compound & space group & system & method & remark & result \\
\hline
monoclinic hafnium dioxide & - & Sc-vacancy pair (Sc$_{Hf}$–V$_{O}$), charge +2, spin 1/2, on the O site with 3 Hf at a mean 2.08 Å, about C1 symmetry, nucleus: Sc with 6 O at 2.04 to 2.17 Å, part of the defect, 2.17 Å from the atom with the most spin & DD-PBE0 on HSE06 geometries & not checked against measurements & quadrupole coupling eQVzz/h of ⁴⁵Sc -31.2 MHz \\
Mo(110), with half a layer of O in threefold hollows (2×1) & - & one impact of a neutral 15 eV Ar atom, incident along the normal, aimed at a point 0.1 Å from the highest atom, which is O, on a line that passes 0.10 Å from O 1.1 Å above the top and 1.65 Å from Mo at the top, slab at 0 K, depths below the host's highest atom, negative above it & r2SCAN molecular dynamics & one trajectory, not a mean & kinetic energy of the slab (at 94.7 fs) 4.51 eV; kinetic energy of the slab (at 115.7 fs) 4.27 eV; kinetic energy of the slab (at 136.7 fs) 3.64 eV; kinetic energy of the slab (at 157.7 fs) 5.85 eV; kinetic energy of the slab (at 200.3 fs) 6.45 eV; kinetic energy of the slab (at 284.2 fs) 4.45 eV \\
non-crystalline In-Ga oxide of metal composition In:Ga = 1:1 & - & O atom (bonded to 2 Ga; 3.19 Å from the defect) at interstitial H (charge -1; as a hydroxyl; nearest metals Ga at 2.6 Å, In at 2.6 Å, In at 2.6 Å, Ga at 3.1 Å and In at 3.2 Å) & DFT (r2SCAN) & not checked against measurements; a learned potential made the glass; it may ionize in a larger cell; metals trap two of the electrons, and in HSE06 such forms are almost never as stable as charge +1; includes a lasting rearrangement of the glass; without the cell's charged background, about 0.2 eV higher per unit of positive charge; with the core hole its sign may differ & initial-state O 1s binding-energy shift (relative to its element's mean in the defect-free film) -0.97 eV; initial-state O 1s binding-energy shift (relative to the same atom without the defect) -0.28 eV \\
amorphous In-Ga-Zn oxide (In:Ga:Zn = 2:1:3) & - & O atom (bonded to 2 In and 2 Zn; 3.64 Å from the defect) at interstitial H (charge +1; as a hydroxyl; nearest metals Zn at 2.4 Å, Zn at 2.5 Å, In at 2.5 Å, Ga at 2.7 Å and In at 2.7 Å) & DFT (r2SCAN) & not checked against measurements; a learned potential made the glass; includes a lasting rearrangement of the glass; without the cell's charged background, about 0.2 eV higher per unit of positive charge; with the core hole its sign may differ & initial-state O 1s binding-energy shift (relative to its element's mean in the defect-free film) 0.04 eV; initial-state O 1s binding-energy shift (relative to the same atom without the defect) 0.38 eV \\
cubic diamond (carbon) & - & substitutional Ni atom, charge 0, spin 1, about C3v symmetry, nucleus: C with 4 C at 1.51 to 1.55 Å, 2.61 Å from the atom with the most spin, mean of 3 alike & PBEsol on HSE06 geometries & - & isotropic ¹³C hyperfine coupling a 3.26 MHz; axial ¹³C hyperfine coupling b (A∥ = a + 2b) 0.89 MHz; net spin on the atom (in its Voronoi cell) 0.011 electrons \\
GaAs (gallium(III) arsenide) & - & Sn-Zn pair (Sn$_{Ga}$–Zn$_{Ga}$), charge 0, atom: Sn with 4 As at 2.58 to 2.61 Å, part of the defect & r2SCAN ΔSCF & such values missed their lab check, which had only other elements; one k-point can split like atoms by about 0.3 eV & core-level Sn 3d binding-energy shift (relative to Sn on Ga's site at charge +1) -0.28 eV; initial-state part of the Sn 3d shift (relative to Sn on Ga's site at charge +1) -0.28 eV; final-state (screening) part of the Sn 3d shift (relative to Sn on Ga's site at charge +1) 0.00 eV \\
beta-Ga2O3 & C2/m & Ge on Ga's site next to In on Ga's site, charge +1, on the Ga site with 4 O at 1.84 to 1.87 Å and the Ga site with 6 O at 1.94 to 2.07 Å, atom: In with 6 O at 2.08 to 2.19 Å, part of the defect & HSE06 ΔSCF on r2SCAN geometries & such values missed their lab check, which had only other elements & core-level In 3d binding-energy shift (relative to In on Ga's site at charge 0) 0.44 eV \\
a shorted capacitor of polar (Pca21) ZrO2 (001) between Mo(110) electrodes & - & 8 cation planes thick, bcc Mo strained to fit the film, abrupt single-domain model, polarization counted from cubic fluorite, with 1/2 O added and 1/2 H added for each outermost cation at its top interface, polarized away from the top interface, at the interface that the polarization points away from & r2SCAN+rVV10 & not checked against measurements & areal density of contacts from the film's Zr to the electrode's Mo 20.0 per nm²; shortest length of contacts from the film's Zr to the electrode's Mo 3.10 Å; mean length of contacts from the film's Zr to the electrode's Mo 3.53 Å \\
wurtzite GaN & P63mc & Ge on Ga's site next to Mg on Ga's site, charge 0, C1 symmetry, atom: the defect's Mg, with 4 N as neighbours & DFT (r2SCAN) & - & single-atom (Einstein) wavenumber (stiffest axis, with all other atoms held) 411 cm-1; single-atom (Einstein) wavenumber (middle axis, with all other atoms held) 396 cm-1; single-atom (Einstein) wavenumber (softest axis, with all other atoms held) 378 cm-1 \\
β-Si$_{3}$N$_{4}$(10-10) (4.5 NH$_{2}$/nm², 4.5 NH/nm²) after F substitution of 3.0 NH$_{2}$/nm² & - & reaction NH2(surface) + HF(g) → F(surface) + NH3(g), 1.32 nm² surface cell & HSE06//r2SCAN+rVV10 & not checked against measurements & mean reaction energy (from zero up to this coverage) -1.09 eV; mean reaction energy (from 1.5 per nm² up to this coverage) -1.03 eV \\
free-standing (210) slab of antipolar orthorhombic (Pbca) Hf$_{0.5}$Zr$_{0.5}$O$_{2}$ with 8 cation layers & - & indexed with a = 10.0 Å, b = 5.2 Å, c = 5.1 Å, alternating Hf/Zr layers, coverage of 6 H$_{2}$O per 73 Å² surface cell on each side & r2SCAN+rVV10 & not checked against measurements; sensitive to the arrangement of H & mean bond length of OH bound to 3 cations (at the face with the higher vacuum level) 2.27 Å; mean Bader charge of OH bound to 3 cations (at the face with the higher vacuum level) -0.69 e; mean bond length of H2O bound to 1 cation (at the face with the higher vacuum level) 2.23 Å; mean Bader charge of H2O bound to 1 cation (at the face with the higher vacuum level) -0.01 e \\
the reaction SiH2Cl2* → SiH2Cl* + Cl* on Si-terminated IrSi(011) (axes b < a < c) precovered with 19.1 Ir per nm² & - & 1.57 nm² cell & r2SCAN+rVV10//rev-vdW-DF2 & not checked against measurements; the surface itself rearranges; it may split as it lands; an adsorbed state may be short-lived & reaction energy (each species adsorbed separately) -1.34 eV \\